First-principles data

Within SevenNet-l3i5 (machine-learned potential), Sc<sub>3</sub>CoAl<sub>3</sub>Ge<sub>2</sub> (P-62m) (+1% (10-10) biaxial strain) is found to have a strain energy of 1.688 meV/atom and a mean biaxial stress (tension positive) of 1.575 GPa.
Within PET-MAD-S 1.6 (machine-learned potential), ZrWSn<sub>2</sub>Se<sub>4</sub>S<sub>4</sub> (P-1) is found to have an E<sub>f</sub> of -0.75 eV atom⁻¹.
CaZnO<sub>2</sub> (P-4m2) was studied in DFT (PBEsol), where its static ε<sub>r</sub> equals 11.2.
Zr<sub>4</sub>TiAg (P4/mmm) was studied in PET-OMat-S (machine-learned potential), where its G<sub>VRH</sub> equals 33.68 GPa, its Young's modulus (Voigt–Reuss–Hill average) equals 90.13 GPa, its elastic constant C<sub>11</sub> equals 139.2 GPa, its elastic constant C<sub>12</sub> equals 52.41 GPa, its elastic constant C<sub>13</sub> equals 83.55 GPa and its elastic constant C<sub>33</sub> equals 118.0 GPa.
Ti<sub>2</sub>Ta<sub>5</sub>Nb (I4/mmm) was studied in PET-OMAD-S (machine-learned potential) (remark: without LO-TO splitting), where its maximum zone-center phonon frequency (no LO-TO splitting) equals 217 1/cm.
Within DFT (PBEsol), ZnCuSi (F-43m) is found to have an elastic constant C<sub>44</sub> of 43.59 GPa, a polarization-averaged intraband plasma energy of 7.921 eV, a directionally averaged resistivity–mean free path product of 8.703 10⁻¹⁶ Ω m², a VRH Poisson's ratio of 0.357, a longitudinal sound velocity v<sub>l</sub> (polycrystalline) of 5.079 km/s and a v<sub>t</sub> (polycrystal) of 2.396 km/s.
KRb2ScCl6 (R-3) was studied in PET-OMat-S (machine-learned potential), where its elastic constant C<sub>44</sub> equals 2.87 GPa, its ω<sub>max</sub>(Γ) of the simulation cell equals 273.0 1/cm, its ΔH<sub>mix</sub> relative to K<sub>3</sub>ScCl<sub>6</sub> (R-3) and Rb<sub>3</sub>ScCl<sub>6</sub> (R-3) equals -7.928 meV/atom, its VRH Poisson's ratio equals 0.411, its longitudinal sound velocity v<sub>l</sub> (polycrystalline) equals 2.825 km/s and its v<sub>t</sub> (polycrystal) equals 1.098 km/s.
Within PET-OMat-S+D3(BJ) (machine-learned potential), ZnCd<sub>3</sub>Te<sub>4</sub> (P-43m) is found to have a volume per atom of 33.0 Å^3/atom.